DFT results

| Compound | Space group | Case | Method | Remark | Result | observed |
|---|---|---|---|---|---|---|
| ScB4Al3N8 | Pm | - | PET-OMAD-S+D3(BJ) (machine-learned potential) | without LO-TO splitting | highest phonon wavenumber at q = 0 (without LO–TO splitting) 1333 cm^-1 | - |
| SiO2 | P3_121, trigonal | (0001) in-plane biaxial strain of +2.4% | DFT (r2SCAN) | - | lowest ω_opt(Γ) (< 0 if imaginary) 115.8 cm^-1; one-third of the trace of the high-frequency dielectric tensor 2.331; n_avg (long-wavelength limit, mean over directions) 1.527; birefringence (ne − no) 0.001 | unstrained SiO2 (quartz, P3121): refractive index 1.544 (optical frequencies), size of the birefringence 0.009 (approximate value); unstrained SiO2 (α-quartz, P3121): electronic permittivity 2.4 |
| PbCsI3 | Pm-3m, cubic | in the CsPbBr3 lattice | PBE+D3(BJ) | - | computed minimum direct energy gap 0.236 eV | - |
| CrSi | Pm-3m | - | DFT-PBE | - | formation energy from the elements 0.0 eV/atom | CrSi (P213): formation enthalpy -60.4 kJ/mol, or -0.313 eV/atom (298 K) |